Simulation summary

Compound  Symmetry  Functional  Remark  Result
B$_{2}$CoIrY  F222  PBE  -  K$_{0}$ 183 GPa
Os$_{2}$PaSi$_{2}$  I4/mmm  PBEsol  -  heat of formation -0.7 eV atom⁻¹
LiMg7Sn4  P-43m  PBE  -  atomic volume 26 Å^3/atom
K3Co2F9  P-3m1  r2SCAN  -  ρ 3.37 g/cc; energy above the lowest-energy combination of other phases 38 meV per atom; atomisation energy per atom 4.02 eV atom⁻¹
half-Heusler AuScSn  -  HSE06  -  theoretical E$_{g}$ (direct) 1.72 eV
Co$_{2}$Cs$_{2}$O$_{5}$  I2$_{1}$3  r²SCAN+U  -  heat of formation -1.2 eV atom⁻¹
AsIZn$_{2}$  I$\bar{4}$2d  HSE06  -  theoretical E$_{g}$ (direct) 2.30 eV
FKO$_{4}$Ru  R3  HSE06  -  theoretical E$_{g}$ (direct) 3.12 eV
CaMn$_{2}$O$_{6}$Sr  Pmn2$_{1}$  PBEsol  -  heat of formation -2.4 eV atom⁻¹
AlN$_{2}$Ti  R$\bar{3}$m  PBE  -  ρ 4.71 g/cc; energy above the lowest-energy combination of other phases 206 meV per atom; atomisation energy per atom 6.16 eV atom⁻¹; total density of states (TDOS) at E$_{F}$ 0.34 per eV per atom
Mn5VO8  P-1  r²SCAN+U  -  ρ 4.81 g/cc; energy above the lowest-energy combination of other phases 15 meV per atom
GaCrVF6  R3  r²SCAN+U  -  ρ 3.76 g/cc; energy above the lowest-energy combination of other phases 105 meV per atom
LiO$_{6}$V$_{3}$  C2  r2SCAN  -  magnetization M 0.4 Bohr magnetons per atom
Cl$_{4}$LiTi  Fmmm  r²SCAN+rVV10  -  atomic volume 21 Å^3/atom
LaRu$_{2}$Si$_{2}$  I4/mmm  r2SCAN  -  relative excess of N(E) just below E$_{F}$ over N(E) just above 3 %; smaller of the densities of states just below and just above the Fermi level 0.40 per eV per atom
CoF$_{4}$  P2$_{1}$/c  PBE+U  -  heat of formation -1.8 eV atom⁻¹
Ba$_{4}$C$_{18}$Ni$_{3}$  P$\bar{3}$m1  r²SCAN+rVV10  the magnetic order is undecided  maximum local moment m$_{max}$ 0.50 Bohr magnetons; spontaneous magnetization 0.03 T; absolute spin polarisation at the Fermi level 11 %
CrF$_{4}$Li  P2/c  PBE  -  ρ 3.35 g/cc; energy above the lowest-energy combination of other phases 16 meV per atom
Pa$_{2}$Ru$_{3}$Si  R$\bar{3}$m  r2SCAN  -  ρ 12.87 g/cc; energy above the lowest-energy combination of other phases -10 meV per atom; atomisation energy per atom 6.73 eV atom⁻¹; total density of states (TDOS) at E$_{F}$ 0.98 per eV per atom
Co$_{3}$O$_{8}$V$_{3}$  R$\bar{3}$m  r2SCAN  -  maximum local moment m$_{max}$ 2.36 Bohr magnetons; spontaneous magnetization 0.00 T; energetic preference for ferromagnetism over the lowest-lying alternative ordering -93 meV per magnetic atom
CaF$_{6}$Pb  Fm$\bar{3}$m  r²SCAN0  -  theoretical E$_{g}$ (direct) 7.62 eV; ρ 3.81 g/cc; energy above the lowest-energy combination of other phases -11 meV per atom
Dy$_{2}$Rh$_{2}$Sn  P4/mbm  PBE  -  heat of formation -0.8 eV atom⁻¹
Cr$_{2}$O$_{6}$SbTl  R$\bar{3}$  HSE06  -  theoretical energy gap 4.4 eV
TlSbF6  R-3m  HSE06  -  heat of formation -2.4 eV atom⁻¹